Calculated properties

Task: estimate the HSE06 result for a V_O defect in the Pt(111)–m-HfO2(010)–Pt(111) sandwich (N = 9.4×10¹³ cm⁻², m-HfO2 site coordinated to 3 Hf, 4.5 Å from the electrode's outermost plane at interface 2) (remark: one site in one model; run without spin).
Answer: defect-to-electrode electron transfer (Bader charge analysis) 0.91 and shortest distance across the vacancy, Hf-Hf 3.62 Å

Q: What does PBEsol give for F interstitial in a TiN(001)/monoclinic HfO2(010)/TiN(001) stack (2.0 Å from the terminating plane of the electrode at interface 1, density per area 9.4×10¹³ cm⁻²) (remark: one site in one model; the defect moves or rebonds away from this site; includes another atom's leaving its site)?
A: The defect-to-electrode electron transfer (Bader charge analysis) is -0.42 and the Bader charge of the F atom is -0.78 e.